{"formula": "amorphous InGaZnO4 of low density (5.53 g/cm³)", "case": "O atom (bonded to 2 In, 1 Ga and 1 Zn at 1.87 to 2.41 Å), defect-free, quenched sample 4", "xc": "r2SCAN meta-GGA", "remark": "such values missed their lab check; a learned potential made the glass", "¹⁷O quadrupole coupling C_Q (eQV_zz/h) [MHz]": -2.35, "asymmetry parameter η of the electric field gradient tensor": 0.41}